Formula	Space group	Case	Method	Remark	Result
Ag$_3$BiO$_4$	P1	-	mBEEF	-	D(E) averaged from about 0.4 eV below to about 0.4 eV above E$_F$ 0.457 states/eV per atom
Ge5S7	C2/m	-	PBEsol	doubtful	D(E) averaged from about 0.4 eV below to about 0.4 eV above E$_F$ 0.262 states/eV per atom
Sc$_5$Al$_3$C	P6$_3$/mcm	-	BEEF-vdW	-	D(E) averaged from about 0.4 eV below to about 0.4 eV above E$_F$ 0.818 states/eV per atom
PtIn2	I4/mcm	-	LDA (VWN)+SOC	-	D(E) averaged from about 0.4 eV below to about 0.4 eV above E$_F$ 0.413 states/eV per atom
HfScIr2	P42/mmc	-	HSE06	doubtful: the cells may differ in a second way, such as a distortion that only some of them made, so their differences needn't come from the stated change	D(E) averaged from about 0.4 eV below to about 0.4 eV above E$_F$ 0.561 states/eV per atom
MgZrCoIn	P4222	-	r2SCAN	-	D(E) averaged from about 0.4 eV below to about 0.4 eV above E$_F$ 0.479 states/eV per atom
Ti$_2$Si$_3$	P$\bar{4}$c2	-	SCAN+rVV10	-	D(E) averaged from about 0.4 eV below to about 0.4 eV above E$_F$ 0.690 states/eV per atom
HfIr$_6$Sn	Amm2	-	r2SCAN	-	D(E) averaged from about 0.4 eV below to about 0.4 eV above E$_F$ 0.715 states/eV per atom; energy difference ΔE with respect to the P4/mmm ordered configuration 11.70 meV atom⁻¹
Y$_2$ScZn$_6$Al$_6$	Fmmm	+1.2% [001] uniaxial strain	LDA	-	D(E) averaged from about 0.4 eV below to about 0.4 eV above E$_F$ 0.293 states/eV per atom
BaSb5O8	P4/m	-	PBEsol	-	D(E) averaged from about 0.4 eV below to about 0.4 eV above E$_F$ 0.172 states/eV per atom
Pt$_2$Ge$_3$Si	Aem2	same cell size and shape as Ni$_2$Ge$_3$Si	PBEsol	-	D(E) averaged from about 0.4 eV below to about 0.4 eV above E$_F$ 0.263 states/eV per atom
FeIr3	Cmcm	-	PBEsol	-	D(E) averaged from about 0.4 eV below to about 0.4 eV above E$_F$ 1.082 states/eV per atom; maximum site-projected spin moment 2.295 μB
HfPt$_4$Se$_7$Te$_3$	P3m1	same cell size and shape as HfSn$_4$Se$_7$Te$_3$	r2SCAN+rVV10	-	D(E) averaged from about 0.4 eV below to about 0.4 eV above E$_F$ 0.251 states/eV per atom
HfTaNb2S8	C2/m	-	EV93	-	D(E) averaged from about 0.4 eV below to about 0.4 eV above E$_F$ 0.366 states/eV per atom
HfRhP	Pnma	under biaxial strain of -1.5% in the (001) plane	PBEsol	-	D(E) averaged from about 0.4 eV below to about 0.4 eV above E$_F$ 0.218 states/eV per atom; strain energy 8.740 meV atom⁻¹; mean biaxial stress (tension positive) -6.446 GPa
Hf$_4$ZrTi$_3$O$_4$	Cm	under biaxial strain of +1.6% in the (010) plane	TM	-	D(E) averaged from about 0.4 eV below to about 0.4 eV above E$_F$ 0.355 states/eV per atom